Calculated properties

| formula | symmetry | method | result | experiment |
|---|---|---|---|---|
| Li2HgRhF8 | Cmmm | r²SCAN | cell volume per atom 12.4 Å3/atom | - |
| Zn(OH)2 | P212121 | r²SCAN | shear modulus G 17.0 GPa; modulus of elasticity in tension 45.3 GPa; transverse contraction ratio 0.33; mass per unit volume 3.18 g/cm^3; K 43.4 GPa; universal anisotropy 0.70 | density 3.05 g/cm³ (ε) |
| quadruple perovskite Cu₃Mn₄O₁₂Tm | - | r²SCAN+U | magnetic moment at the copper sites with 4f moments omitted -0.66 Bohr magnetons; magnetic moment at the manganese sites with 4f moments omitted 2.87 Bohr magnetons; magnetic moment at the oxygen sites with 4f moments omitted -0.09 Bohr magnetons | - |
| PbSe₄Tl₂Zr | C2/c | r²SCAN+rVV10 | shear modulus G 23.7 GPa; modulus of elasticity in tension 60.2 GPa; transverse contraction ratio 0.27; mass per unit volume 7.56 g/cm^3; K 43.6 GPa; universal anisotropy 1.4 | - |
| Cm₃Si₂S₈Br | C2/c | r²SCAN | cell volume per atom 23.0 Å3/atom | - |
| CeP₂RbS₆ | P2₁/c | r²SCAN+rVV10 | formation energy per atom -1.17 eV per atom | - |
| AlCa₂Ga₃Pt₄ | P4̄m2 | r²SCAN | cell volume per atom 18.5 Å3/atom | - |
| Al₁₂Ru | Im3̄ | r²SCAN | perceptual lightness L* 88; a* (CIELAB colour) 1; colour coordinate b* -1; chroma C* 1 | - |
| Al₆Pd₂Zn | C2/m | r²SCAN | minimum Al–Al interatomic distance 2.70 Å; distance between the nearest palladium and aluminum atoms 2.72 Å; distance between the nearest zinc and aluminum atoms 2.75 Å | - |
| K₂NiTe₂ | Immm | r²SCAN+rVV10 | effective mass of electrons 0.58 mₑ | - |
| BeO₅Se₂ | P1̄ | r²SCAN+rVV10 | formation energy per atom -1.33 eV per atom | - |
| Au₃Y₂Zn | Fmmm | r²SCAN | imaginary part of the interband dielectric function at 3 eV 5.4; imaginary part of the interband dielectric function at 5 eV 6.1 | - |